Computed values

crystal & symmetry & system & method & remark & surface energy σ [J/m^2] & lab value \\
\hline
TaNbW2 & C2/c & (001) surface, 4.6 Å film & PET-OMAD-S (machine-learned potential) & - & 2.85 & - \\
MoCrSiGe & P21 & (001) surface, 14.5 Å film & PBEsol & doubtful: it includes the strain energy of another functional's geometry & 2.57 & - \\
(001)-oriented titania-II surface & - & 9.8 Å thick & PBEsol & - & 1.17 & TiO2 (rutile, P42/mnm): mean surface energy = 2.2 J/m² (surface enthalpy) \\
In4GaAs5 & R3m & (11-20) surface, 6.4 Å film & PBEsol & - & 0.58 & - \\
(110)-oriented chalcopyrite-type zinc tin diphosphide surface & - & 4.0 Å thick & SevenNet-0 (machine-learned potential) & - & 0.45 & - \\
(010)-oriented AlIn$_{2}$N$_{4}$Sc surface & No. 8 & 3.4 Å thick & r2SCAN & doubtful: it includes the strain energy of another functional's geometry & 1.33 & - \\
TiGeSi & Fdd2 & (010) surface, 4.3 Å film & LDA & - & 1.88 & - \\
Cs2Ni3Se4 & Fmmm & (110) surface, 5.4 Å film & PBEsol+U & doubtful: it includes the strain energy of another functional's geometry & 0.65 & - \\